DFT results

| Compound | Case | Functional | Remark | Shortest Ag-Ir distance from the solute [Å] | Shortest Ag-O distance from the solute [Å] | Shortest Ag-Si distance from the solute [Å] | Bader charge of the Ag solute [e] | Voronoi volume of the Ag solute [Å³] |
|---|---|---|---|---|---|---|---|---|
| Ag at the Ir(111)/α-quartz SiO2(0001) coincidence interface with O-terminated SiO2 | site of lowest segregation energy, one solute atom per 0.83 nm², near-coincidence match of 13:4 surface cells, in-plane rotation 13.9°, misfit accommodated by straining SiO2 -0.4% and -0.4% | DFT-r2SCAN | an idealized interface, with no sites tried inside the SiO2; the partner has distorted | 2.76 | 2.80 | 3.20 | 0.33 | 17.2 |